| Crystal | Symmetry | Case | Functional | Remark | Result |
|---|---|---|---|---|---|
| O6 Ta2 V1 | P4_2/mnm | Ru substituting for vanadium (Ru_V), sublattice concentration 1/4 | PBEsol+DMFT | not the ground state | largest long-lived d-shell local moment in the paramagnetic state 2.894 Bohr magnetons; largest unscreened (instantaneous) d-shell local moment 2.995 Bohr magnetons |
| Al4 Rh3 | R-3m | - | MACE-MPA-0 (machine-learned potential) | - | VRH shear modulus G 82.50 GPa; E_VRH 210.9 GPa; single-crystal elastic constant C11 283.4 GPa; single-crystal elastic constant C12 106.3 GPa; single-crystal elastic constant C13 93.83 GPa; single-crystal elastic constant C33 274.4 GPa |
| Bi1 Ge1 Sb1 Te4 | P2 | neutral native Te interstitial (Te_i), 28-atom cell, μi = μi(pure element) | r2SCAN+SOC | doubtful: it includes the strain energy of another functional's geometry | formation energy E_f 0.68 eV |
| Hf1 N2 Zr1 | P-6m2 | C substituting for N (C_N), with 12.5% carbon | v2-sregTM | - | density of states within about 0.4 eV of the Fermi energy 0.244 states/eV per atom |